HgMnCd2Te4 (#25) by DFT (r2SCAN) => unit-cell parameter a 4.602 Å, b-axis length 9.187 Å, cell parameter along the c axis 6.492 Å
SbP (antimony monophosphide) (#160), 2D form, 1 layer by HISS => computed band-gap energy 2.67 eV
W3V (#225) by hybrid DFT (HSE06) (remark: doubtful: it includes the strain energy of another functional's geometry) => E_form -0.10 eV/atom
AlGaInP3 (#9), neutral aluminum monovacancy (VAl), 36-atom cell, from the pure elements by PBEsol+D3 (remark: doubtful: it includes the strain energy of another functional's geometry) => formation energy E_f 4.81 eV
NbTiS2Se2 (C2/m) by hybrid DFT (HSE06) => computed band-gap energy 0.00 eV
H2VO3 (C2/c), Ta substituting for V, 25% Ta by DFT (PBEsol) => computed largest energy gap near the Fermi level 1.435 eV, computed E_LUMO − E_HOMO 0.000 eV
Ni3PtCo3 (#176), (0001) facet, 6.1 Å film by DFT (PBEsol) => WF 5.24 eV
Al3Cr, thin film exposing the (0001) face, about 9 Å thick, with In for the outermost Al by HSE12s => net magnetization 0.89 μ_B/atom
VRuCoSi3 (R3m), Pd substituting for Ru, 1 in 4 by HSE12s => electronic density of states near the Fermi level (within about 0.4 eV) 0.383 states/eV per atom
ordered Ga0.25In0.75Sb0.5P0.25As0.25 (#6) by vdW-DF (remark: doubtful: it includes the strain energy of another functional's geometry) => GaIn3P3As–GaIn3Sb3As mixing energy (Pm endmembers as reference) 25.56 meV/atom
monoclinic Pt3Si, aluminum dopant on a silicon site (AlSi), 1 in 8 by DFT (r2SCAN) => electronic density of states near the Fermi level (within about 0.4 eV) 0.349 states/eV per atom
niobium gallium carbide MAX phase (#194), silicon dopant on a gallium site (SiGa), 1 in 8 by DFT (r2SCAN) => electronic density of states near the Fermi level (within about 0.4 eV) 0.393 states/eV per atom
Si3GeC6 (Cm) by MACE-MPA-0 (machine-learned potential) => V/N 10.1 A^3/atom
FeNi5Pt8In2 (Fmmm) by r2SCAN+rVV10 (remark: doubtful: it includes the strain energy of another functional's geometry) => Fe3Pt4In–Ni3Pt4In mixing energy (Pmmm endmembers as reference) -30.59 meV/atom
LiSbO2 (P4/nmm) by hybrid DFT (HSE06) => V/N 13.6 A^3/atom
CoFe7 (#187) by DFT (r2SCAN) => E_form 0.63 eV/atom